Computed values

* ordered W₀.₅Mo₀.₅Ge₀.₅Si₁.₅ in P4mm, +2.25% biaxial strain in (001), no Poisson relaxation: DFT-LDA density of states within about 0.2 eV of the Fermi level 0.118 states/eV per atom